Simulation summary

Within DFT-r2SCAN, an O atom (bonded to 1 In and 2 Ga; 3.02 Å from the defect) at interstitial H (charge -1; as H on metal; nearest metals In at 1.8 Å, In at 1.9 Å, Zn at 2.6 Å, Ga at 2.8 Å and In at 3.4 Å) in amorphous InGaZnO₄ with a low mass density of 5.24 g cm⁻³ (remark: not checked against measurements; a learned potential made the glass; usually not the lowest form at this charge; includes a lasting rearrangement of the glass; without the cell's charged background, about 0.2 eV higher per unit of positive charge; with the core hole its sign may differ) is found to have an initial-state O 1s binding-energy shift (relative to its element's mean in the defect-free film) of 0.09 eV and an initial-state O 1s binding-energy shift (relative to the same atom without the defect) of -0.08 eV.